DFT results

Q: What does HSE give for LaVO4 (space group I41/a)?
A: The calculated direct gap E_g,dir is 4.886 eV.

Task: estimate the r²SCAN result for WAlO₄ (space group C2/m, No. 12) (+3% biaxial strain parallel to (100), zero out-of-plane strain).
Answer: calculated direct gap E_g,dir 1.393 eV

Q: What does evGW0@r2SCAN give for SrLaAlO₄ (space group I4mm, No. 107)?
A: The calculated direct gap E_g,dir is 5.581 eV.

Q: What does DD-RSH-CAM give for GaAl4SbAs4 (space group Imm2)?
A: The calculated direct gap E_g,dir is 1.492 eV.

Task: estimate the HSE result for FePtSb₆ (space group C2/m, No. 12).
Answer: calculated direct gap E_g,dir 0.455 eV

Task: estimate the LDA result for TaNbO₅ (space group Pm, No. 6).
Answer: calculated direct gap E_g,dir 2.344 eV

Task: estimate the HSE result for ordered CoSbSe₀.₂₅S₀.₇₅ (space group R3, No. 146).
Answer: calculated direct gap E_g,dir 1.532 eV and hole eff. mass (directional harmonic avg.) 0.340 m₀

Q: What does GGA-PBEsol give for H₄PbPCl₃ (space group R3, No. 146)?
A: The calculated direct gap E_g,dir is 1.899 eV.

Task: estimate the HSE result for Zr₄Pd₄In₂BiSb (space group I-4, No. 82) ((001) biaxial strain, ε = +0.5%).
Answer: calculated direct gap E_g,dir 0.646 eV, strain-induced change in total energy 0.561 meV per atom and half-trace of the in-plane stress tensor (compression negative) 0.950 GPa

Task: estimate the HISS result for CsIBr (space group Cm, No. 8).
Answer: calculated direct gap E_g,dir 2.358 eV

Task: estimate the revTPSS result for Ba2HfOS3 (space group Immm) (+1% biaxial strain in the (001) plane).
Answer: calculated direct gap E_g,dir 1.766 eV

Q: What does HSE06@PBE give for Ag₂PtF₆ (space group P-3m1, No. 164)?
A: The calculated direct gap E_g,dir is 3.987 eV.

Q: What does GAM give for Cs₂SiH₆ (space group Fm-3m, No. 225) (+1% [001] uniaxial strain)?
A: The calculated direct gap E_g,dir is 2.423 eV.

Q: What does HSEsol give for Be2Cd3Se2Te3 (space group R3m)?
A: The calculated direct gap E_g,dir is 1.315 eV.

Q: What does HSE give for ordered Cd₂Mg₀.₅Hg₀.₅BeTe₄ (space group Imm2, No. 44)?
A: The calculated direct gap E_g,dir is 1.690 eV and the hole eff. mass (directional harmonic avg.) is 0.272 m₀.

Task: estimate the HSE06+D3 result for 1T-HfS₂ (space group P-3m1, No. 164).
Answer: calculated direct gap E_g,dir 2.829 eV and hole eff. mass (directional harmonic avg.) 0.797 m₀